First-principles data

Within DFT (r2SCAN), stannite copper cadmium germanium selenide is found to have a volume of 23.1 Å³/atom. Within r2SCAN+D3(BJ)-ATM, ScBi$_2$O$_4$F (space group C2/m, #12) (remark: doubtful) is found to have a direction-averaged hole mass m$_h$ (harmonic mean) of 0.981 m_e. Co$_6$N (space group P$\bar{3}$1m, #162) was studied in DFT (r2SCAN), where its density of states N(E) averaged over approximately E$_F$ ± 0.2 eV equals 0.795 states/eV per atom, its spin polarisation in the vicinity of the Fermi level equals -59.28 % and its largest single-site spin moment (m$_{max}$) equals 1.965 Bohr magnetons. Within DFT (PBEsol), In3AlP4 (space group P-4m2) is found to have a ΔE$_f$ of -0.29 eV/atom. Within r2SCAN+SOC, Zn$_4$HfY$_3$ (space group P4/mmm, #123) is found to have a ΔE$_f$ of -0.33 eV/atom. Al$_2$GaPN$_2$ (space group P3m1, #156) was studied in PET-OMAD-S (machine-learned potential), where its volume equals 13.6 Å³/atom. Within PET-OMat-S (machine-learned potential), Cd$_3$ZnLa$_2$ (space group P$\bar{6}$m2, #187) is found to have a Voigt–Reuss–Hill shear modulus of 19.87 GPa, an isotropic Young's modulus in the Voigt–Reuss–Hill (VRH) scheme of 52.00 GPa, a highest zone-center phonon frequency of the computed cell of 142.4 cm⁻¹, an excess enthalpy over a mechanical mixture of P6/mmm LaCd$_2$ and P6/mmm LaZn$_2$ of 19.26 meV atom⁻¹, a Poisson's ratio (Hill) of 0.308 and a speed of sound (longitudinal, polycrystalline) of 3.176 km s⁻¹. FeC$_2$N$_2$S$_2$ (space group C2/m, #12) (+1.5% axial strain in the [100] direction) was studied in r2SCAN+rVV10 (remark: not the ground state; without LO-TO splitting), where its maximum zone-center phonon frequency (no LO-TO splitting) equals 2150 cm⁻¹. Within r2SCAN+D3(BJ), InGaTe3 (space group Cmc21) is found to have a cell parameter a of 4.232 Å, a b of 21.87 Å, a unit-cell parameter c of 6.963 Å, a density ρ of 5.848 g/cm^3, an average nearest-neighbor distance of 2.675 Å and a minimum first-shell distance around Te of 2.585 Å. Within evGW0@r2SCAN, Ge1 S3 Zn1 (space group R-3) is found to have a computed bandgap energy of 2.25 eV. Within hybrid DFT (HSE06), Cr2Pt (space group Fd-3m) is found to have a computed bandgap energy of 0.00 eV. Within v2-sregTM, HgBeGeTe$_4$ (space group I$\bar{4}$, #82) is found to have a computed bandgap energy of 0.46 eV.